Calculated properties

Calculations on PmGdO2I2 [P4mm, no. 99] with r²SCAN+rVV10 yield a sizes of spin moments without the 4f moments of Pm (with spin-orbit coupling, Gd) of 6.83 μB.